Iridium-193 Mössbauer spectra of Ca2IrPdN (space group P4/mmm) was studied in r2SCAN, where its electric quadrupole splitting at the iridium nucleus equals -8.85 mm/s, its Vzz(Ir) equals -57.4 ×10²¹ V/m² and its ηQ(Ir) equals 0.00. The 197Au Mössbauer spectrum of MnAuZn4 (space group P6/mmm) was studied in r2SCAN, where its electric quadrupole splitting at the gold nucleus equals -1.09 mm/s, its Vzz(Au) equals -10.2 ×10²¹ V/m² and its ηQ(Au) equals 0.00. Within r2SCAN, gold-197 Mössbauer spectra of AuCrGeS3 (space group Cmcm) is found to have an electric quadrupole splitting at the gold nucleus of -4.36 mm/s, a Vzz(Au) of -41.1 ×10²¹ V/m² and a ηQ(Au) of 0.03. Iridium-193 Mössbauer spectra of SrIrGe (space group P63/mmc) was studied in r2SCAN, where its electric quadrupole splitting at the iridium nucleus equals 2.05 mm/s, its Vzz(Ir) equals 13.3 ×10²¹ V/m² and its ηQ(Ir) equals 0.00. Within r2SCAN, iridium-193 Mössbauer spectra of Ti2IrN (space group R-3m) is found to have an electric quadrupole splitting at the iridium nucleus of -2.59 mm/s, a Vzz(Ir) of -16.8 ×10²¹ V/m² and a ηQ(Ir) of 0.00. Gold-197 Mössbauer spectra of Au2Pb (space group Fd-3m) was studied in r2SCAN, where its electric quadrupole splitting at the gold nucleus equals -2.25 mm/s, its Vzz(Au) equals -21.3 ×10²¹ V/m² and its ηQ(Au) equals 0.00. Within r2SCAN+rVV10, gold-197 Mössbauer spectra of Cs2AuO2 (space group I4/mmm) is found to have an electric quadrupole splitting at the gold nucleus of -6.99 mm/s, a Vzz(Au) of -61.9 ×10²¹ V/m² and a ηQ(Au) of 0.63. Within r2SCAN, iridium-193 Mössbauer spectra of Sr2IrNbO6 (space group C2/m) is found to have an electric quadrupole splitting at the iridium nucleus of -0.10 mm/s, a Vzz(Ir) of -0.64 ×10²¹ V/m² and a ηQ(Ir) of 0.39. Gold-197 Mössbauer spectra of La2AuGe (space group P21/m) was studied in r2SCAN, where its electric quadrupole splitting at the gold nucleus equals 3.11 mm/s, its Vzz(Au) equals 27.8 ×10²¹ V/m² and its ηQ(Au) equals 0.58. The 193Ir Mössbauer spectrum of ScCoIr2B (space group P4/mmm) was studied in r2SCAN, where its electric quadrupole splitting at the iridium nucleus equals -2.99 mm/s, its Vzz(Ir) equals -19.1 ×10²¹ V/m² and its ηQ(Ir) equals 0.30. Within r2SCAN, gold-197 Mössbauer spectra of Mg3Pd3Au2 (space group Pmmm) is found to have an electric quadrupole splitting at the gold nucleus of 1.50 mm/s, a Vzz(Au) of 12.6 ×10²¹ V/m² and a ηQ(Au) of 0.89. Within r2SCAN+rVV10, gold-197 Mössbauer spectra of PdAu2Te6 (space group P-31m) is found to have an electric quadrupole splitting at the gold nucleus of 0.52 mm/s, a Vzz(Au) of 4.94 ×10²¹ V/m² and a ηQ(Au) of 0.00. Within r2SCAN, the 193Ir Mössbauer spectrum of CoNi3Ir2 (space group Fddd) is found to have an electric quadrupole splitting at the iridium nucleus of -0.39 mm/s, a Vzz(Ir) of -2.29 ×10²¹ V/m² and a ηQ(Ir) of 0.82. Gold-197 Mössbauer spectra of Ni2AuSe3 (space group P-3m1) was studied in r2SCAN, where its electric quadrupole splitting at the gold nucleus equals -0.74 mm/s, its Vzz(Au) equals -7.02 ×10²¹ V/m² and its ηQ(Au) equals 0.00. The 197Au Mössbauer spectrum of SrLaAuSe2S (space group Cmcm) was studied in r2SCAN+rVV10, where its electric quadrupole splitting at the gold nucleus equals -0.91 mm/s, its Vzz(Au) equals -7.57 ×10²¹ V/m² and its ηQ(Au) equals 0.90. Iridium-193 Mössbauer spectra of AuIrSe4 (space group P2/m) was studied in r2SCAN, where its electric quadrupole splitting at the iridium nucleus equals 1.11 mm/s, its Vzz(Ir) equals 7.11 ×10²¹ V/m² and its ηQ(Ir) equals 0.28.